DFT results

Crystal, Space group, System, Method, Remark, E_f [eV]
La2O2Se, "P-3m1, No. 164", "V_{Se}× center, 30-site supercell, all Δμ = 0 relative to the elemental phases", r²SCAN, doubtful: it includes the strain energy of another functional's geometry, 4.96